Calculated properties

Ag at the Σ27 (115)[1-10] symmetric tilt grain boundary in fcc Cu, one solute atom per 1.00 nm² by DFT (r2SCAN) (remark: this method missed its lab check) => segregation energy from a substitutional site in bulk Cu (negative if bound) (most stable site) -0.49 eV
Mo on Hf's site in a stack of monoclinic HfO2(010) between Mo(110) electrodes with 5.6 more O per nm², 10.5 Å from the electrode's outer plane at interface 2, in the monoclinic HfO2, at a site bonded to 7 O, 9.4×10¹³ per cm² by LAK (remark: one site in one model; another charge is nearly as low; a level is partly filled, so the charge isn't a whole one) => number of Bader electrons that the electrode gains from the defect -0.35, Bader charge of the Mo atom 2.02 e
Si-doped tetragonal HfO$_2$ (P42/nmc) with 6.25% of the cation sites substituted, ε$_{xx}$ = ε$_{yy}$ = +3% referred to the polar phase's (111) plane, this phase's own lowest-energy orientation, one SQS realization, Hf$_{30}$Si$_2$O$_{64}$ by DFT (r2SCAN) (remark: not checked against measurements; the tetragonal cell is distorted, and is tetragonal only on average) => shortest edge of the pseudocubic cell 5.055 Å, middle edge of the pseudocubic cell 5.149 Å, longest edge of the pseudocubic cell 5.235 Å
an O vacancy holding one H in amorphous In-Zn oxide (In:Zn = 1:2) by DD-PBE0 (remark: a learned potential made the glass; not checked against measurements; in r2SCAN it would probably ionise first at some sites) => standard deviation over sites of the lowest single-hop barrier (charge +1, from H on metal to a hydroxyl) 0.47 eV, standard deviation over sites of the lowest single-hop barrier (charge +1, H moves among the metals) 0.70 eV
Chevrel Mo$_6$LiSe$_8$, r2SCAN-optimized geometry by HSE06 + Boltzmann transport with a constant mean free path (remark: the same calculation in r2SCAN missed its lab check; the mean Hall coefficient's sign depends on the scattering that is assumed) => ordinary weak-field Hall coefficient at 295 K (negative if electron-like) (field along a) 11.9 ×10⁻¹⁰ m³/C, ordinary weak-field Hall coefficient at 295 K (negative if electron-like) (field along c) 7.29 ×10⁻¹⁰ m³/C, ordinary weak-field Hall coefficient at 295 K (negative if electron-like) (averaged over directions) 10.3 ×10⁻¹⁰ m³/C
a 5-atom Mo cluster on Ta(110), unreacted with the surface by DFT (PBEsol) (remark: the same calculation in r2SCAN+rVV10 missed its lab check) => energy of the heaped or upright form less the flat-lying form 1.19 eV
amorphous SiO$_2$ with a surface OH density of 4.1 nm⁻², band of the bend of OH bonded to Si (mixed with the antisymmetric Si-O stretch of OH bonded to Si; the 3rd highest in wavenumber of 4 such; one mode per cell) at the reacting site before the step O-H* + HfCl4 → O-HfCl3* + HCl, cell area 1.5 nm² by r2SCAN+rVV10 (remark: one small patch, and a learned potential made the glass) => share of the named motion in the band 58 %
adsorbed HBr on bare Rh(111), molecularly adsorbed at 1.01 per nm² by r2SCAN+rVV10 (remark: at best metastable, as a reacted form is lower in r2SCAN+rVV10) => shortest bond from adsorbate Br to surface Rh 2.57 Å, largest change in Br-H bond length on adsorption 0.021 Å
gas-phase reaction AlH(CH3)2 → AlH(CH2) + CH4 by ωB97M(2)//PBE0-D3(BJ) (remark: the same calculation in ωB97M-V missed its lab check on main-group barriers) => activation enthalpy at 298 K (one step) 328.0 kJ/mol
Re (single atom) / free-standing pristine hexagonal SiO$_2$ bilayer, relaxed adsorption geometry by r2SCAN+rVV10 (remark: this method missed its lab check) => distance from the sheet's mid-plane 4.98 Å
GeSi$_3$ (P$\bar{4}$m2, #115), Mn at the Si position (MnSi), at the 2g position of the ordered alloy, a site surrounded by 2 Si and 2 Ge atoms at 2.38 Å on average, under growth where the defect forms most readily, with Mn and Si chemical potentials of -0.83 and 0 eV relative to their elemental values by r2SCAN with HSE06 band edges (remark: not checked against measurements) => formation energy with Fermi level at valence band top (charge +1) 2.34 eV, formation energy with Fermi level at valence band top (charge 0) 2.60 eV, formation energy with Fermi level at valence band top (charge -1) 3.20 eV, formation energy with Fermi level in mid gap 2.60 eV
the second transition state in the aqueous cleavage of the Si-H bond of Si(GeH3)2F-H (a cluster model of SiGe) by HF2⁻, 3 further explicit waters, etchant at 1 mol/L, associative path; at this point: Si-F forms and H transfer by ωB97M-V/SMD//B3LYP-D4 => Si-H Wiberg bond order (bond to the leaving group) 0.83, intrinsic atomic orbital charge on the central Si 1.05 e, intrinsic atomic orbital charge on the leaving H -0.25 e, Si-F Wiberg bond order (forming bond) 0.17
Os$_2$B$_3$ (P6$_3$/mmc, #194), r2SCAN-optimized geometry by hybrid DFT (HSE06) => mean Fermi velocity 9.40 ×10⁵ m/s
AlCl2F adsorbed on Al/Ni-terminated NiAl(110) by r2SCAN+rVV10//rev-vdW-DF2 (remark: the same calculation in rev-vdW-DF2 missed its lab check on binding energies) => harmonic free energy of adsorption at 10 Pa (200 °C) -0.69 eV, harmonic free energy of adsorption at 10 Pa (300 °C) -0.43 eV, harmonic free energy of adsorption at 10 Pa (400 °C) -0.17 eV
the reaction AlHF* → AlH* + F* on Ru(0001) by rev-vdW-DF2 => Al-F distance in the transition state (breaking bond) 2.68 Å, magnitude of the transition state's imaginary frequency (rigid slab) 149 cm-1, net Bader charge on the adsorbate in the transition state 0.42 e, zero-point correction to the forward barrier -0.04 eV
melt-quenched amorphous InGaZnO$_4$ (quench rate 270 K/ps), O atom (bonded to 3 In and 1 Zn; 3.90 Å from the defect) at interstitial H (charge +1; as a hydroxyl; nearest metals Zn at 2.6 Å, Zn at 2.6 Å, Zn at 2.7 Å, In at 2.9 Å and Ga at 3.1 Å) by HSE06 on r2SCAN geometries (remark: such values missed their lab check; a learned potential made the glass) => quadrupole coupling C_Q of ¹⁷O -3.25 MHz